First-principles data

[the study of doping limits (r²SCAN+rVV10, against HSE06's band edges)] sulvanite Cu₃NbTe₄: n-type doping limit below the conduction-band bottom = 0.011 eV, p-type doping limit above the valence-band top = -0.19 eV
[the study of doping limits (r²SCAN+rVV10, against HSE06's band edges)] orthorhombic ZnSiN₂ in Pna2₁: n-type doping limit below the conduction-band bottom = 0.73 eV, p-type doping limit above the valence-band top = 1.36 eV, higher doping limit = 1.36 eV
[the study of doping limits (r²SCAN+rVV10, against HSE06's band edges)] AgMgGaTe3 in Cm: n-type doping limit below the conduction-band bottom = 0.33 eV, p-type doping limit above the valence-band top = 0.02 eV
[the study of doping limits (r²SCAN+rVV10, against HSE06's band edges)] Cu₃TaTe₃S in R3m: n-type doping limit below the conduction-band bottom = 0.49 eV, p-type doping limit above the valence-band top = -0.32 eV
[the study of doping limits (r²SCAN, against HSE06's band edges)] PrInO3 in Pnma: n-type doping limit below the conduction-band bottom = 0.21 eV, p-type doping limit above the valence-band top = 0.69 eV
[the study of doping limits (r²SCAN+rVV10, against HSE06's band edges)] ordered SnSe₀.₇₅S₀.₂₅ in Pm: n-type doping limit below the conduction-band bottom = 0.024 eV, p-type doping limit above the valence-band top = -0.44 eV
[the study of doping limits (r²SCAN, against HSE06's band edges)] MgSc₂Se₄ spinel: n-type doping limit below the conduction-band bottom = -0.34 eV, p-type doping limit above the valence-band top = -0.02 eV, lower doping limit = -0.34 eV
[the study of doping limits (r²SCAN+rVV10, against HSE06's band edges)] Ga2GeTe in I-42d: n-type doping limit below the conduction-band bottom = 0.402 eV, p-type doping limit above the valence-band top = -0.17 eV
[the study of doping limits (r²SCAN, against HSE06's band edges)] strontium hafnium oxide Sr₆HfO₈ in Fm3̄m: n-type doping limit below the conduction-band bottom = -0.24 eV, p-type doping limit above the valence-band top = 1.46 eV
[the study of doping limits (r²SCAN, against HSE06's band edges)] Ga4GeSb2Te in I-42m: n-type doping limit below the conduction-band bottom = 0.45 eV, p-type doping limit above the valence-band top = -0.05 eV, lower doping limit = -0.05 eV
[the study of doping limits (r²SCAN, against HSE06's band edges)] LaSeF in P6₃/mmc: n-type doping limit below the conduction-band bottom = -1.06 eV, p-type doping limit above the valence-band top = 0.88 eV, lower doping limit = -1.06 eV
[the study of doping limits (r²SCAN, against HSE06's band edges)] mercury beryllium sulfide HgBeS₂ in I4̄2d: n-type doping limit below the conduction-band bottom = 0.496 eV, p-type doping limit above the valence-band top = 0.06 eV